When Nb1 Ta2 Ti6 (Ibam) is calculated with r²SCAN, the calculated band gap is 0.0 eV.

When Se4 Yb2 Zn1 (Fd-3m) is calculated with HSE06, the calculated band gap is 1.2 eV.

We ran r²SCAN on Sc5Mg2Rh2Au (P4/mbm) and found that its incompressibility is 83 GPa.

We ran r²SCAN on AuSb2O6 (P21/c) and found that its Au 5d electron count per atom (filled states) is 9.2, its DOS-weighted average of E − E_F over occupied Au 5d states is -3.26 eV, its Sb 5s electron count per atom (filled states) is 0.7, its DOS-weighted average of E − E_F over occupied Sb 5s states is -9.97 eV, its Sb 5p electron count per atom (filled states) is 1.1 and its DOS-weighted average of E − E_F over occupied Sb 5p states is -6.59 eV.

We ran r2SCAN shifted to the HSE06 gap with spin–orbit coupling on Cl6 Na1 Rb1 Te1 (P312) and found that its optical absorption edge at 1 μm⁻¹ (direct transitions only) is 3.56 eV, its calculated absorption threshold measured from the band-gap energy is 0.03 eV, its optical absorption edge at 10 μm⁻¹ (direct transitions only) is 3.58 eV, its direct absorption coefficient at 589 nm is 0.00 per μm and its photovoltaic efficiency limit of a 0.5 μm film from direct optical transitions is 1.0 %.

We ran r²SCAN on Pd2 Si1 Sn1 (Pmn21) and found that its formation energy per atom is -0.5 eV per atom.

When In2 S6 Ta3 (R32) is calculated with r²SCAN, the plasma frequency ω_p is 2.15 eV, the rms electron group velocity at E_F is 4.05 ×10⁵ m/s, the bulk resistivity × electron mean free path is 43.9 ×10⁻¹⁶ Ω m², the plasma frequency along the direction where it is lowest is 0.54 eV, the maximum plasma energy ħω_p is 2.60 eV and the product of bulk resistivity and mean free path (ρ_0λ) along the optimal axis is 29.9 ×10⁻¹⁶ Ω m².

When SrPtIn2 (Cmcm) is calculated with r²SCAN, the unscreened Drude plasma energy is 4.29 eV, the minimum principal-axis bare plasma energy ħω_p,min is 3.42 eV, the lowest plasmon frequency is 11.24 eV, the plasmonic figure of merit −ε′/ε″ at 633 nm is 0.10, the fraction of incident sunlight absorbed by an opaque specimen is 42 % and the luminous transmittance of a 10 nm thick film is 29 %.

We ran r²SCAN on Ca2 Ni3 (Cmce) and found that its spectral extent of optical hyperbolicity is 0.00 eV and its mean ε2 over 800–2500 nm (interband only, no Drude term) is 31.

We ran r²SCAN on D019 Ti3In (P63/mmc) (remark: metallic, and in good metals electrons carry most of the heat) and found that its electronic thermal conductivity from the Wiedemann–Franz law at 300 K is 10 W/mK, its bulk modulus divided by modulus of rigidity is 2.35, its v_l is 5.53 km/s, its shear wave velocity is 2.88 km/s, its mean sound velocity v_m is 3.22 km/s, its θ_D is 366 K and its κ_min is 0.91 W/mK.

When Mn1 Ru3 V4 (P4/mmm) is calculated with r²SCAN, the on-site magnetic moment m_Mn is -2.55 μB.

When YMg7 (Fm-3m) is calculated with r²SCAN, the wavelength of the reflectance dip is 510 nm and the R_min at the reflectivity dip is 63 %.